crystal	system	method	remark	result
a-Al2O3 (7.2 OH/nm²)	C atom (bonded to 3 H and C; one of 2 alike) of intact adsorbed HNEt2, areal coverage of 0.90 per square nanometer	PBEsol ΔSCF on r2SCAN+rVV10 geometries	one small patch, and a learned potential made the glass; the surface is metastable, as it has a lower form	C 1s XPS peak position on a binding-energy scale zeroed at the adsorbate-free surface's vacuum level and calibrated with one measured line 290.32 eV
Mo(110)-(2×1)-O (θ = 1/2, 3-fold hollow sites)	C atom (bonded to 2 C and N) of intact adsorbed aniline, areal coverage of 0.89 per square nanometer	r2SCAN ΔSCF on r2SCAN+rVV10 geometries	its lab check passed, but had no case like this	C 1s BE (vs. E_F, one-point calibration to experiment) 285.61 eV
bare W(110)	C atom (bonded to H and 2 C, and to 2 W of the surface; one of 2 alike) of intact adsorbed thiophene, coverage 0.88 per nm²	RPBE ΔSCF on r2SCAN+rVV10 geometries	its lab check passed, but had no case like this; at best metastable, as a reacted form is lower	C 1s BE (vs. E_F, one-point calibration to experiment) 284.40 eV
bare NiSi(010), in the setting Pnma, whose b is the shortest axis	C atom (bonded to H and 2 C, and to Ni of the surface; one of 2 alike) of intact adsorbed pyridine, coverage 0.89 per nm²	PBEsol ΔSCF on r2SCAN+rVV10 geometries	its lab check passed, but had no case like this; the thin slab distorts; the surface is metastable, as it has a lower form	C 1s BE (vs. E_F, one-point calibration to experiment) 284.61 eV
hydroxylated m-HfO2(-111) with terminal and bridging OH coverages of 2.3 and 2.3 nm⁻²	C atom (bonded to 2 H and 2 C; one of 2 alike) of intact adsorbed BuOH, areal coverage of 0.76 per square nanometer	r2SCAN ΔSCF on r2SCAN+rVV10 geometries	its lab check passed, but had no case like this	C 1s XPS peak position on a binding-energy scale zeroed at the adsorbate-free surface's vacuum level and calibrated with one measured line 290.48 eV
a-SiO2 (4.1 OH/nm²)	C atom (in a molecule with no bond to the surface; bonded to H and 2 C; one of 5 alike) of intact adsorbed benzaldehyde, areal coverage of 0.69 per square nanometer	HSE06 ΔSCF on r2SCAN+rVV10 geometries	its lab check passed, but had no case like this; one small patch, and a learned potential made the glass; the surface is metastable, as it has a lower form; at best metastable, as a reacted form is lower	C 1s XPS peak position on a binding-energy scale zeroed at the adsorbate-free surface's vacuum level and calibrated with one measured line 290.27 eV
Ru(0001)-(2×2) with 0.25 ML of O in hcp sites	C atom (bonded to O and S, and to 3 Ru of the surface) of intact adsorbed COS, areal coverage of 0.99 per square nanometer	PBEsol ΔSCF on r2SCAN+rVV10 geometries	its lab check passed, but had no case like this; partly dissociated, with a bond stretched by over 18%; at best metastable, as a reacted form is lower	C 1s BE (vs. E_F, one-point calibration to experiment) 285.69 eV
gaseous trifluoroacetylacetone (enol) (Htfac)	C atom (bonded to H and 2 C), isolated molecular species	r2SCAN ΔSCF on r2SCAN+rVV10 geometries	-	carbon 1s ionisation energy referred to the vacuum level and calibrated against one measured line 290.93 eV; C 1s BE shift from C with 4 bonded H neighbors in CH4 vapor 0.09 eV; C 1s CLS in the initial-state approximation, relative to C bonded to 4 H in an isolated CH4 molecule 1.26 eV; C 1s BE shift due to final-state effects, referenced to C with 4 bonded H neighbors in CH4 vapor -1.17 eV
clean amorphous InGaZnO4 surface	C atom (in C2H5; bonded to 3 H and C) of reacted ZnEt2 (split into C2H5Zn (on O) and C2H5 (on In)), areal coverage of 0.86 per square nanometer	PBEsol ΔSCF on r2SCAN+rVV10 geometries	its lab check passed, but had no case like this; one small patch, and a learned potential made the glass; other products may be lower	C 1s XPS peak position on a binding-energy scale zeroed at the adsorbate-free surface's vacuum level and calibrated with one measured line 290.50 eV
p(2×2) asymmetric-dimer reconstruction of clean Si(100)	C atom (bonded to 3 H and C; one of 2 alike) of intact adsorbed SiH3(NEt2), areal coverage of 0.85 per square nanometer	r2SCAN ΔSCF on r2SCAN+rVV10 geometries	its lab check passed, but had no case like this; at best metastable, as a reacted form is lower	C 1s XPS peak position on a binding-energy scale zeroed at the adsorbate-free surface's vacuum level and calibrated with one measured line 290.18 eV
(111) surface of TiN with a full oxygen overlayer where the next nitrogen layer would lie and hydrogen on every third oxygen atom	C atom (in CH3O3S, which has no bond to the surface; bonded to 3 H and S) of reacted MeSO3H (split into CH3O3S (with no bond to the surface) and H (on O)), areal coverage of 1.08 per square nanometer	PBEsol ΔSCF on r2SCAN+rVV10 geometries	its lab check passed, but had no case like this; an idealized termination; other products may be lower; the hole is probably overscreened in this small cell; a charge-transfer final state, so the main line may lie higher	C 1s BE (vs. E_F, one-point calibration to experiment) 286.42 eV
gaseous ethylamine (EtNH2)	C atom (bonded to 3 H and C), isolated molecular species	PBEsol ΔSCF on r2SCAN+rVV10 geometries	-	carbon 1s ionisation energy referred to the vacuum level and calibrated against one measured line 290.63 eV; C 1s BE shift from C with 4 bonded H neighbors in CH4 vapor -0.21 eV